Computed values

| formula | space group | case | measured | functional | result |
|---|---|---|---|---|---|
| BaLa2Cu | No. 166 | - | - | PBEsol | bulk modulus 18 GPa |
| tin dioxide | No. 227 | -2.4% uniaxial strain along [110] | unstrained SnO2 (rutile, P42/mnm): band gap = 3.6 eV (direct, low temperature) | DD-r2SCANH | calculated band gap 5.08 eV |